At the ωB97M-V//ωB97X-D3(BJ) level, the gas-phase dissociation NiPr2 → NiPr + iPr (parent molecule: diisopropylaminyl radical) (remark: not checked against measurements) shows a D_0 of 3.07 eV.
According to B2GP-PLYP-D3(BJ)//ωB97X-D3(BJ), the gas-phase dissociation 2-C4F8 → CF3CFCFCF2 + F (parent molecule: (E)-octafluoro-2-butene) (remark: not checked against measurements) has a D_0 of 4.81 eV.
At the B2GP-PLYP-D3(BJ)//ωB97X-D3(BJ) level, the reaction MoOClI(g) → MoOI(g) + Cl(g) (remark: not checked against measurements) shows a D_0 of 4.51 eV.
At the B2GP-PLYP-D3(BJ)//ωB97X-D3(BJ) level, the gas-phase dissociation i-C3F7OCH3 → CH3OCFCF3 + CF3 (parent molecule: heptafluoroisopropyl methyl ether) (remark: not checked against measurements) shows a D_0 of 3.62 eV.
According to CCSD(T)//ωB97X-D3(BJ), the reaction SnF2(NH2)2(g) → SnF(NH2)2(g) + F(g) (remark: not checked against measurements) has a D_0 of 4.99 eV.
At the CCSD(T)//ωB97X-D3(BJ) level, the gas-phase dissociation SiMe2(vinyl) → SiMe(vinyl) + CH3 (remark: not checked against measurements) shows a D_0 of 2.58 eV.
According to r2SCAN-D4//ωB97X-D3(BJ), the gas-phase dissociation ZrCpBr → ZrCp + Br (remark: not checked against measurements; a ground state's spin is unsure) has a D_0 of 4.93 eV.
According to CCSD(T)//ωB97X-D3(BJ), the reaction InH3(AsH3)(g) → InH2(AsH3)(g) + H(g) (remark: not checked against measurements) has a D_0 of 3.10 eV.
According to B2GP-PLYP-D3(BJ)//ωB97X-D3(BJ), the gas-phase dissociation GaMe2(OiPr) → GaMe(OiPr) + CH3 (remark: not checked against measurements) has a D_0 of 3.15 eV.
According to ωB97M-V//ωB97X-D3(BJ), gas-phase YCl3(PH3) fragmentation yielding YCl3 and PH3 (remark: not checked against measurements) has a D_0 of 0.81 eV.
According to r2SCAN-D4//ωB97X-D3(BJ), gas-phase GeH3(OH) fragmentation yielding GeH3 and OH (remark: not checked against measurements) has a D_0 of 4.06 eV.
According to CCSD(T)//ωB97X-D3(BJ), the B(OH)2 + B(OH)2 dissociation channel of the isolated B2(OH)4 molecule (parent molecule: tetrahydroxydiboron) (remark: not checked against measurements) has a D_0 of 4.39 eV.
At the B2GP-PLYP-D3(BJ)//ωB97X-D3(BJ) level, the gas-phase dissociation AlCl3(NMe3) → AlCl3 + NMe3 (remark: not checked against measurements) shows a D_0 of 1.94 eV.
At the ωB97M-V//ωB97X-D3(BJ) level, the gas-phase dissociation MoO2Cl2(NHMe2) → MoO2Cl2 + HNMe2 (remark: not checked against measurements) shows a D_0 of 0.94 eV.
At the r2SCAN-D4//ωB97X-D3(BJ) level, the gas-phase dissociation ZrCl3(OCH2CF3) → ZrCl3 + OCH2CF3 (remark: not checked against measurements) shows a D_0 of 4.83 eV.
According to CCSD(T)//ωB97X-D3(BJ), gas-phase HN3 fragmentation yielding N2 and NH (parent molecule: hydrazoic acid) (remark: not checked against measurements) has a D_0 of 0.54 eV.
At the r2SCAN-D4//ωB97X-D3(BJ) level, the gas-phase dissociation GeH3(OMe) → GeH2(OMe) + H (remark: not checked against measurements) shows a D_0 of 3.37 eV.
At the CCSD(T)//ωB97X-D3(BJ) level, the reaction SiBr4(g) → SiBr3(g) + Br(g) (remark: not checked against measurements) shows a D_0 of 3.75 eV.
According to r2SCAN-D4//ωB97X-D3(BJ), the gas-phase dissociation GaMe(NH2) → Ga(NH2) + CH3 (remark: not checked against measurements) has a D_0 of 1.11 eV.
At the CCSD(T)//ωB97X-D3(BJ) level, the gas-phase dissociation Hdmae → dmae + H (parent molecule: 2-dimethylaminoethanol, dmae: 2-dimethylaminoethoxyl radical) (remark: not checked against measurements) shows a D_0 of 4.50 eV.
According to B2GP-PLYP-D3(BJ)//ωB97X-D3(BJ), the gas-phase dissociation iPrOH → iPr + OH (parent molecule: isopropanol) (remark: not checked against measurements) has a D_0 of 3.92 eV.
At the B2GP-PLYP-D3(BJ)//ωB97X-D3(BJ) level, the reaction SOF3(g) → SF3(g) + O(g) (remark: not checked against measurements) shows a D_0 of 3.90 eV.
According to ωB97M-V//ωB97X-D3(BJ), the reaction MoCl3Br2(g) → MoCl2Br2(g) + Cl(g) (remark: not checked against measurements) has a D_0 of 1.68 eV.
According to r2SCAN-D4//ωB97X-D3(BJ), the gas-phase dissociation BMe2(OEt) → BMe(OEt) + CH3 (remark: not checked against measurements) has a D_0 of 4.02 eV.